First-principles data

HSE gives Ni3TiSiGe [P-6m2, No. 187] (remark: doubtful: it includes the strain energy of another functional's geometry) a ΔE_f of -0.26 eV/atom.
HSE gives VCr3Cu2S8 [R-3m, No. 166] a ΔE_f of -0.90 eV/atom.
RPA@r2SCAN gives Mn6C [P-31m, No. 162] (remark: doubtful: it includes the strain energy of another functional's geometry) a ΔE_f of 0.00 eV/atom.
HSE gives HfSiGe2O8 [C2/m] (C2/m order with 33% unlike pairs) a ΔE_f of -2.38 eV/atom.
r²SCAN gives Ga2MgSe3Te [P1, No. 1] (P1 order with 42% unlike pairs) a ΔE_f of -0.84 eV/atom.
GGA-PBEsol gives HfMo2Si3C6 [P3m1] a ΔE_f of 0.17 eV/atom.
vdW-DF-cx predicts that PbSrSi [Pnma, No. 62] has a ΔE_f of -0.32 eV/atom.
GGA-PBEsol gives TiMn2Fe5 [I4/mmm] (remark: doubtful: it relaxed to a cell whose proportions differ from the given one's by over 8%) a ΔE_f of -0.08 eV/atom.
r²SCAN gives PtCo4Nb [F-43m, No. 216] (remark: doubtful) a ΔE_f of -0.23 eV/atom.
HSE predicts that Zn6ZrY5 [Immm, No. 71] (remark: doubtful: it includes the strain energy of another functional's geometry) has a ΔE_f of -0.35 eV/atom.
r²SCAN predicts that Cu2LaO4 [I41/a, No. 88] (remark: doubtful: the cell's symmetry or starting geometry may have kept it from a lower structure) has a ΔE_f of -1.85 eV/atom.
PET-OMat-S (machine-learned potential) gives Co4W [I4/m, No. 87] a ΔE_f of 0.03 eV/atom.